DFT results

Cd3S2Te (No. 43)
functional: PBEsol
volume: 27.5 A^3/atom

KCaClBr2 (No. 63)
functional: r2SCAN+D3(BJ)-ATM
theoretical bandgap energy: 5.25 eV

Fe3Ni5 (No. 65)
functional: LAK
DOS within ~0.4 eV of EF: 0.555 states/eV per atom
degree of spin polarisation around EF: -55.90 %
maximum spin magnetic moment on a single atom: 3.085 Bohr magnetons

ordered Sn0.75Ge0.25O2 (No. 71)
functional: MACE-MPA-0 (machine-learned potential)
volume: 11.8 A^3/atom

Al2NP (No. 8), silicon on the phosphorus site (site 1 of 2), sublattice concentration 1/8
functional: HSE06
theoretical largest spacing between adjacent energy levels near the Fermi level: 0.589 eV
theoretical energy separation between the highest filled and lowest empty states: 0.000 eV

FeCo2Pt5Ni2 (No. 123)
functional: HSE06
total magnetic moment per atom: 1.15 μB per atom

VNi4Si3 (No. 123)
functional: PBEsol
volume: 11.1 A^3/atom

YNbSn (No. 129), (100) slab, 6.2 Å thick layer
functional: PBEsol
remark: doubtful
DOS within ~0.2 eV of EF: 1.196 states/eV per atom

ordered Ba0.5Ca1.5SrFeO6 (No. 81)
functional: PBEsol
crystallographic density Dx: 4.614 g/cm^3
average nearest-neighbor distance ⟨dNN⟩: 2.015 Å
unit-cell edge length a: 5.607 Å
unit cell dimension c: 8.430 Å
average nearest-neighbor distance around Ba (CN = 12): 2.966 Å
average nearest-neighbor distance around Ca (CN = 12): 2.891 Å

HfCoSi (No. 62), cadmium on the hafnium site, sublattice concentration 1/8
functional: r²SCAN
unit-cell edge length a: 6.355 Å
lattice parameter b: 3.849 Å
unit cell dimension c: 6.978 Å
average distance from the impurity site to the 16 nearest atoms: 2.971 Å
ΔV_atom/V_atom: 0.053 %

CaRh2GaGe (I4mm), (100) surface, 8.3 Å film
functional: r²SCAN
surface energy γ: 1.58 J m-2

ZnPS3 (No. 148), two-dimensional crystal, 1-layer
functional: HSE06+D3
theoretical bandgap energy: 3.45 eV
observed: bulk ZnPS3 (C2/m): optical gap = 3.4 eV

AlIn2N2Sb (Cm)
functional: BEEF-vdW
theoretical bandgap energy: 0.00 eV

LaAuS2 (No. 57), zirconium on the lanthanum site, sublattice concentration 1/8
functional: r2SCAN+D3(BJ)-ATM+SOC
theoretical largest spacing between adjacent energy levels near the Fermi level: 1.157 eV
theoretical energy separation between the highest filled and lowest empty states: 0.000 eV

Ta2PtAl3 (No. 166)
functional: r²SCAN
DOS within ~0.4 eV of EF: 0.441 states/eV per atom

ZrTiGe (No. 189), (10-10) slab, 6.1 Å thick layer
functional: r²SCAN
surface energy γ: 2.33 J m-2